First-principles data

Compound	Symmetry	System	Functional	Remark	Result
In-Ga-Zn oxide (amorphous, 2:1:1 metal atomic ratio)	-	O atom (neighbours Ga at 1.88 Å (which has 4 O), Ga at 2.02 Å (5 O), In at 2.15 Å (6 O), In at 2.40 Å (6 O); 2.6 Å from the defect) at an O vacancy (charge +2; the missing O was bonded to 2 Ga and 1 Zn; nearest metals Zn at 2.0 Å, Ga at 2.2 Å, Ga at 2.3 Å, Ga at 2.5 Å and Ga at 3.3 Å)	LAK with a full core hole on r²SCAN geometries	such values missed their lab check; a learned potential made the glass	shift of the onset of the O K-edge absorption (relative to the same atom without the defect) -0.37 eV; shift of the centroid of the O K-edge absorption (relative to the same atom without the defect) -0.40 eV
fluorinated bixbyite In<sub>2</sub>O<sub>3</sub>(111) with 3.4 bridging F/nm², after substituting 2 F for each of 3.4 O/nm²	-	removal of one surface atom as InF3(g), in-plane supercell area: 1.78 nm2	HSE06//r²SCAN+rVV10	not checked against measurements; a rebuilt layer, which a real surface needn't reach; an upper bound	removal energy (at the easiest site found, with any ligands taken from the surface) 3.84 eV
Cl in place of O in the a-Al<sub>2</sub>O<sub>3</sub> stack between Mo(110) electrodes, with an added 6.2 O/nm²	-	1.5 angstrom from the electrode's outer atomic plane at interface no. 1, bonding partners 1 Al and 3 Mo, 8.9×10¹³ per square centimetre	DFT-HSE06	one site in one model	number of Bader electrons that the electrode gains from the defect 0.50; Bader charge of the Cl atom -0.71 e
a-InGaZnO<sub>4</sub> (low density, 4.75 g/cc)	-	O atom (bonded to 2 Ga and 1 Zn; 2.82 Å from the defect) (the higher in shift of 2 such) at an O vacancy (charge 0; the missing O was bonded to 1 In, 1 Ga and 1 Zn; nearest metals Ga at 1.5 Å, In at 1.9 Å, Zn at 2.2 Å, Ga at 3.3 Å and Ga at 3.4 Å)	DFT-r2SCAN	not checked against measurements; a learned potential made the glass; with the core hole its sign may differ	initial-state O 1s binding-energy shift (relative to its element's mean in the defect-free film) -0.26 eV; initial-state O 1s binding-energy shift (relative to the same atom without the defect) 0.50 eV
tetragonal (P42/nmc) ZrO2 with La on 6.25% of the cation sites and V on 6.25% of the cation sites	-	stress-free, one quasi-random Zr28La2V2O64 cell	DFT-HSE06	not checked against measurements; the tetragonal cell is distorted, and is tetragonal only on average	calculated band gap (counting any defect levels) 4.26 eV
Al(C<sub>2</sub>H<sub>5</sub>)<sub>2</sub>Br* → Al(C<sub>2</sub>H<sub>5</sub>)<sub>2</sub>* + Br* on the Al-terminated Al<sub>3</sub>Ti(110) surface	-	-	harmonic transition-state theory on RPBE//rev-vdW-DF2	only an estimate, as no saddle converged; a reactant or product has no intact minimum	log10 of the backward rate constant in s⁻¹ (300 °C, per site at unit coverages) 10.2
gaseous CuF	-	name: copper monofluoride	ωB97M-V//ωB97X-D3(BJ)	-	Cu 3d share of the orbital emptied by vertical ionization 58 %; F 2p share of the orbital emptied by vertical ionization 25 %; Cu 4s share of the orbital emptied by vertical ionization 14 %; root-mean-square radius of the orbital emptied by vertical ionization 1.1 Å
Zr(NMe2)4 adsorbed on bare Ta(110)	-	non-dissociative adsorption, θ = 0.81 nm⁻²	rev-vdW-DF2	the same calculation in r2SCAN+rVV10 missed its lab check	adsorption energy (negative if bound) -3.04 eV
Si(100)-2×1 surface with one OH and one H per dimer and all OH groups aligned on one side of the row	-	reaction O-H* + SiH2Cl2 → O-SiH2Cl* + HCl (first ligand exchange), computational cell spanning 1.18 nm^2	transition-state theory on r²SCAN+rVV10	this method missed its lab check on barriers	log10 of the rate constant of crossing the barrier in s⁻¹ (from the adsorbed state, 300 °C) 7.8; log10 of the rate constant of crossing the barrier in s⁻¹ (from the adsorbed state, 400 °C) 8.4
gaseous InCl(AsH3)⁺	-	doublet, cation of: (arsine)chloroindium	ωB97X-D3(BJ)	-	In-Cl distance 2.290 Å; In-As distance 2.734 Å; As-In-Cl angle 103 degrees
V_O–N complex near the a-Al<sub>2</sub>O<sub>3</sub>/a-InGaZnO<sub>4</sub> interface	-	d<sub>int</sub> = 0.2 Å (in a-InGaZnO<sub>4</sub>, from interface #1)	DFT-HSE06	one site in one model	net spin moment (charge state +3) 2 μB; length of the N atom's shortest bond, to O (charge state +3) 1.222 Å; intrinsic atomic orbital (IAO) charge of the N atom (charge state +3) -0.27 e; largest Hirshfeld spin of one atom, on N (charge state +3) 0.85 μB
(103)-oriented tantalum trialuminide surface	#139	outer planes as cut: Al/Al/Al/Ta at depths of 0.0/0.6/1.1/1.7 Å, axes: 3.8 × 3.8 × 8.6 Å	r²SCAN+rVV10//rev-vdW-DF2	not checked against measurements	surface energy (at mid-range chemical potentials) 1.98 J/m2
O at an interstitial site in amorphous In-Zn oxide (In:Zn = 5:1 at. ratio)	-	at a site where it rests at charge 0 as a peroxide ion, with O bonded to In at 2.24 Å, In at 2.26 Å, In at 2.48 Å, and O bonded to Zn at 1.99 Å, In at 2.16 Å, In at 2.47 Å	DFT-r2SCAN	a learned potential made the glass; not checked against measurements, and a related check on crystals missed; the RPA puts such levels lower in energy; one site in one model	transition level below conduction band (0/-2) 0.47 eV
W (110), bare	-	reaction MoF6 → MoF5* + F* at a full inhibitor layer of pyridine (bound by pyridine → C5H4N* + ½ H2; 4.7 per nm²), less one molecule per cell,, in-plane cell area 1.48 nm², pressure of the gas 10 Pa	transition-state theory on r²SCAN+rVV10	not checked against measurements; from a constrained structure, not a true saddle; the adsorbed precursor is ionized, so this holds only at about one per cell; the inhibitors move aside, over an unknown barrier; the rate leaves out the wait in a deeper state, so may be far too fast; the top may be a constrained point on the way into the layer; with estimated vibrations	log10 of the net rate per site in s⁻¹, ignoring competing reactions (250 °C) 4.2; log10 of the net rate per site in s⁻¹, ignoring competing reactions (400 °C) 4.1; log10 of the net rate per site in s⁻¹, ignoring competing reactions (550 °C) 4.1
Ge-H bond oxidation by aqueous HO<sub>2</sub>⁻ (SiGe cluster model GeH<sub>2</sub>(SiH<sub>3</sub>)-H)	-	3 additional explicit water molecules, 1 M etchant, single-step oxidation	DLPNO-CCSD(T)/CBS//B3LYP-D4 plus ωB97M-V/SMD solvation	this method missed its lab check; B3LYP-D4 and ωB97M-V disagree, so the saddle may be misplaced; ωB97M-V's barriers for Ge and SiGe are far above those from measured etch rates	Gibbs energy barrier at 25 °C (largest rise from the reactants or any minimum reached first) 112.5 kJ/mol; log10 of the Eyring rate per bond in s⁻¹ (25 °C, 1 mol/L of etchant) -6.9
H interstitial in amorphous In-Ga-Zn-O (In:Ga:Zn = 4:2:3)	-	-	HSE06 (relaxed in HSE06) + transition-state theory with r²SCAN prefactors	a learned potential made the glass; the activation energy is too high, to judge by measurements	standard deviation over samples of the activation energy of the defect's diffusivity (charge +1, 100 to 400 °C) 0.17 eV